Simulation summary

With LAK on r2SCAN geometries, we obtain for an O atom (bonded to 1 In and 2 Ga; 3.46 Å from the defect) at interstitial H (charge +1; as a hydroxyl; nearest metals Zn at 2.4 Å, In at 2.5 Å, Zn at 2.8 Å, Zn at 2.9 Å and Ga at 3.2 Å) in amorphous InGaZnO4 of low density (4.75 g/cm³) (remark: such values missed their lab check; a learned potential made the glass; includes a lasting rearrangement of the glass) a C_Q(¹⁷O) of 4.36 MHz.